At the r2SCAN+U level, TlMn2O4 [C2/c] shows a 2p orbital population per O atom (occupied states) of 5.1 and a barycentre of the filled part of the O 2p band referenced to the Fermi energy of -4.25 eV.
According to r2SCAN meta-GGA, Mg2AuZn [Cmcm] has a 5d orbital population per Au atom (occupied states) of 9.8, a barycentre of the filled part of the Au 5d band referenced to the Fermi energy of -5.43 eV, a 3d orbital population per Zn atom (occupied states) of 10 and a barycentre of the filled part of the Zn 3d band referenced to the Fermi energy of -7.78 eV.
At the r2SCAN meta-GGA level, LaYMg2Ag4 [R-3m] shows a 4d orbital population per Ag atom (occupied states) of 9.8 and a barycentre of the filled part of the Ag 4d band referenced to the Fermi energy of -5.15 eV.
According to r2SCAN meta-GGA, ZrAsTe [Immm] has a 5s orbital population per Te atom (occupied states) of 1.8, a barycentre of the filled part of the Te 5s band referenced to the Fermi energy of -11.11 eV, a 5p orbital population per Te atom (occupied states) of 4.3 and a barycentre of the filled part of the Te 5p band referenced to the Fermi energy of -2.69 eV.